PbICl (F-43m, No. 216) was studied in r2SCAN+rVV10, where its heat of formation equals -1.0 eV per atom. Within DD-r2SCANH with spin-orbit coupling, Na3PSe4 (P-42_1c, No. 114) is found to have a calculated band gap of 2.7 eV. CsVS2O8 (P-3, No. 147) was studied in r2SCAN+U, where its calculated smallest direct band-gap energy E_g,dir equals 1.78 eV. Nb2B3 (niobium boride) (Cmcm, No. 63) was studied in DFT (r2SCAN), where its ρ equals 7.19 g/cm3, its energy above the lowest-energy combination of other phases equals -7 meV per atom, its crystal binding energy relative to isolated atoms equals 7.11 eV per atom and its total density of states (TDOS) at E_F equals 0.27 per eV per atom. PuSBr (Pmmn, No. 59) was studied in DFT (PBEsol), where its E_g (PBEsol, f bands excluded, Hubbard-I valence) equals 2.6 eV. Cu2InGaS4 (copper indium gallium sulfide) (I-4, No. 82) was studied in DFT (PBE), where its ρ equals 4.46 g/cm3, its energy above the lowest-energy combination of other phases equals 4 meV per atom and its crystal binding energy relative to isolated atoms equals 3.56 eV per atom. Pb2SI2 (P-4m2, No. 115) was studied in hybrid DFT (HSE06), where its calculated band gap equals 1.8 eV. Li4MgS3 (lithium magnesium sulfide) (P-43m, No. 215) was studied in r2SCAN+rVV10, under hydrostatic pressure, where its bulk modulus from hydrostatic compression equals 36 GPa. K3VS4 (Cmc21) was studied in r2SCAN+rVV10, where its first-stage gravimetric sulfur release capacity equals 7.2 %. Within hybrid DFT (HSE06), KSc2InSe4 (potassium scandium indium selenide) (C2/m, No. 12) is found to have a calculated band gap of 1.6 eV. Within hybrid DFT (HSE06), CaThN2 (calcium thorium nitride) (I4_1/amd, No. 141) is found to have a calculated smallest direct band-gap energy E_g,dir of 1.91 eV. Cs6In2Pb3Sn4 (P1) was studied in DFT (r2SCAN), where its volume equals 51 Å³ per atom. intermetallic RhSn2 (Cmce, No. 64) was studied in DFT (r2SCAN), where its calculated band gap equals 0.0 eV. As measured, RhSn2 (C16, I4/mcm) has a band gap of 0 eV (a metal, no gap). Cu3CoO6 (copper cobalt oxide) (R3, No. 146) was studied in r2SCAN+U, where its ρ equals 6.25 g/cm3 and its energy above the lowest-energy combination of other phases equals 51 meV per atom. Zr8Au4C3 (zirconium gold carbide) (R-3m, No. 166) was studied in DFT (r2SCAN), where its ρ equals 9.41 g/cm3, its crystal binding energy relative to isolated atoms equals 6.10 eV per atom and its total density of states (TDOS) at E_F equals 0.67 per eV per atom. Fe2V4O13 (iron vanadium oxide) (P2_1/c, No. 14) was studied in r2SCAN+U, where its bulk modulus B_0 equals 43 GPa.